{"compound": "diffusion of the substitutional S–Al-vacancy pair along the Σ3 (112)[1-10] STGB of CsCl-type RhAl", "method": "RPBE", "remark": "not checked against measurements", "segregation energy relative to the same defect in bulk RhAl (negative = favourable) [eV]": -0.98}